Calculated properties

Task: estimate the r²SCAN result for a Zn atom (bonded to 4 O at 1.93 to 2.03 Å) (the higher in coupling of 2 such) in a-InGaZnO4 at a low density of 5.24 g/cm³ (melt-quench model no. 5, without defects) (remark: such values missed their lab check; a learned potential made the glass).
Answer: C_Q(⁶⁷Zn) 29.0 MHz and ηQ 0.40